Computed values

cubic WS3 (tungsten trisulfide) (Pm-3m), +3% (001) biaxial strain; GFN1-xTB (tight binding); volume per atom 26.8 Å^3/atom